Calculated properties

* bare TiN(100), inhibitor layer of (dimethylamino)dimethyl(3,3,3-trifluoropropyl)silane (bound by SiMe2(C2H4CF3)(NMe2) → SiC7H15NF3* + ½ H2), 1.78 nm² cell: optB88-vdW//r2SCAN+rVV10 (remark: r2SCAN+rVV10 missed its lab check on layers' densities and losses; this layer may not form) stepwise reaction energy per added molecule for a coverage increase from 0 to 0.6 molecules/nm² -1.07 eV